| crystal | case | theory | remark | net Bader charge of the tantalum atom in the ground state [e] | net Bader charge of the core-ionized tantalum atom, core-hole charge included [e] |
|---|---|---|---|---|---|
| bare Ta(110) | surface Ta atom (bonded to 10 Ta, and to N of the adsorbate; 0.3 Å above the adsorbate-free surface's top heavy atom; one of 2 alike) beside reacted SiH(NMe2)3 (split into C6H18N3Si (on Ta) and H (on Ta)), coverage 0.81 per nm² | r2SCAN on r2SCAN+rVV10 geometries | other products may be lower | 0.32 | -0.40 |